DFT results

compound, case, theory, remark, intrinsic coercive field from the path's steepest slope (forward) [MV/cm], intrinsic coercive field from the path's steepest slope (backward) [MV/cm]
"Sc/Ta co-substituted Pca2₁ ZrO2 (Sc on 3.12% of cation sites, Ta on 3.12% of cation sites)", "stress-free boundary conditions, one quasirandom Zr30ScTaO64 simulation cell, whole-cell polarization switching that swaps polar and spacer layers", PBEsol, the same calculation in r2SCAN+rVV10 missed its lab check; another path to the same state is lower; real films switch at far lower fields, 14.9, 14.7
Zn/Ta co-substituted wurtzite GaN with cation-site fractions of 4.17% Zn and 2.08% Ta, "zero pressure, single Ga45Zn2TaN48 SQS realization, uniform (no nucleation or domain walls) switching through the layered hexagonal structure", r2SCAN+rVV10, this method missed its lab check; real films switch at far lower fields, 37.1, 37.0
"polar orthorhombic (Pca21) Hf0.5Zr0.5O2 with Gd on 6.25% of the cation sites, Ti on 3.12% of the cation sites and compensating vacancies on 1.56% of the O sites", "stress-free, one quasi-random Zr15Hf14Gd2TiO63 cell, uniform polarization reversal through the tetragonal structure", PBEsol, the same calculation in r2SCAN+rVV10 missed its lab check; real films switch at far lower fields, 9.0, 9.7
wurtzite GaN with zirconium substituted on 6.25% of cation sites and a compensating cation-vacancy concentration of 2.08% of cation sites, "zero pressure, single Ga44Zr3N48 SQS realization, uniform (no nucleation or domain walls) switching through the layered hexagonal structure", r2SCAN+rVV10, this method missed its lab check; real films switch at far lower fields, 31.6, 31.7
"vacancy-compensated, anion-doped Pca2₁ HfO2 with N on 3.12% of anion sites and 1.56% of O sites empty", "stress-free conditions, Hf32O61N2 computational cell, concerted polarization reversal of the whole cell via the tetragonal state", LDA, the same calculation in r2SCAN+rVV10 missed its lab check; real films switch at far lower fields, 16.3, 13.5
"Ga- and F-doped o-ZrO2 (Pca2₁), Ga on 3.12% of cation sites and F on 1.56% of anion sites", "cell relaxed to zero stress, single Zr31GaO63F SQS, all units switched together via the tetragonal structure", PBEsol, the same calculation in r2SCAN+rVV10 missed its lab check; real films switch at far lower fields, 9.1, 7.7
"Al- and F-doped o-ZrO2 (Pca2₁), Al on 6.25% of cation sites and F on 3.12% of anion sites", "cell relaxed to zero stress, single Zr30Al2O62F2 SQS, all units switched together via the tetragonal structure", PBEsol, the same calculation in r2SCAN+rVV10 missed its lab check; real films switch at far lower fields, 8.8, 6.7
Pca2₁ ZrO2 with an uncompensated oxygen-vacancy concentration of 6.25% of the O sublattice, "stress-free conditions, Zr32O60 computational cell, concerted polarization reversal of the whole cell via the tetragonal state", r2SCAN+rVV10, this method missed its lab check; probably an upper bound; real films switch at far lower fields, 10.7, 11.2
"Gd/Nb co-substituted Pca2₁ HfO2 (Gd on 3.12% of cation sites, Nb on 3.12% of cation sites)", "zero stress, one Hf30GdNbO64 SQS supercell, coherent switching, oxygen moving across the cation planes, Pbcm pathway", r2SCAN, the same calculation in r2SCAN+rVV10 missed its lab check; real films switch at far lower fields, 19.0, 19.4
polar orthorhombic Hf0.5Zr0.5O2 (space group 29) with a cation-site Ge fraction of 6.25%, "uniform switching through the tetragonal structure, (111) film, ε_biax = -2%, one quasirandom Hf15Zr15Ge2O64 cell", PBEsol, the same calculation in r2SCAN+rVV10 missed its lab check; the tetragonal structure is distorted; real films switch at far lower fields, 12.1, 8.3
"Pca2₁ HfO2 with 3.12% Sr on cation sites, compensated by vacancies on 1.56% of O sites", "film orientation (001), biaxial strain -3%, one Hf31SrO63 SQS, switching path: uniform, polar ↔ spacer layer swap", LDA, the same calculation in r2SCAN+rVV10 missed its lab check; real films switch at far lower fields, 15.1, 13.9
"La/Ta co-substituted Pca2₁ Hf0.5Zr0.5O2 (La on 12.5% of cation sites, Ta on 12.5% of cation sites)", "stress-free boundary conditions, one quasirandom Hf12Zr12La4Ta4O64 simulation cell, whole-cell polarization switching that swaps polar and spacer layers", LDA, the same calculation in r2SCAN+rVV10 missed its lab check; the polar phase is strongly distorted; the saddle didn't fully converge; real films switch at far lower fields, 6.1, 9.9